Simulation summary

F/NH-terminated amorphous Si₃N₄ (4.3 F nm⁻², 4.3 NH nm⁻²), reaction Ru(tmm)(CO)3 → Ru(tmm)(CO)2* + CO (Ru(tmm)(CO)3 = tricarbonyl(trimethylenemethane)ruthenium), 1.16 nm² cell, gas at 10 Pa
functional: transition-state theory on r2SCAN+rVV10
remark: this method missed its lab check on sticking probabilities; its edge-sharing tetrahedra may be unusually reactive; one patch of a glass that a learned potential made; the slab has a lower form; with estimated vibrations
Arrhenius activation energy of the reaction from the adsorbed state (250 °C): 1.87 eV
log10 of the prefactor of the reaction from the adsorbed state in s⁻¹ (250 °C): 13.3
log10 of the rate constant of the reaction from the adsorbed state in s⁻¹ (250 °C): -4.7
log10 of the reverse rate constant in s⁻¹ (250 °C): 8.1
log10 of the reaction probability per collision (250 °C): -16.4